First-principles data

r2SCAN meta-GGA run on trigonal Al2 Cu2 Zn1 in P-3m1 finished: net magnetic moment = 0.00 μB/atom
r2SCAN meta-GGA run on monoclinic O7 P2 Tc1 in P21 finished: formation energy = -2.14 eV/atom